Calculated properties

SiH3SiHSiH3 adsorbed on silicon-terminated PtSi(011) (lattice axes b < a < c) with a precoverage of 6.3 Cl per nm², 1.58 nm² cell by rev-vdW-DF2 → closest Si(ads)–Pt(surf) contact 2.47 Å, maximum Si-H bond length within the adsorbate 1.50 Å, largest Si-Si bond length inside the adsorbate 2.38 Å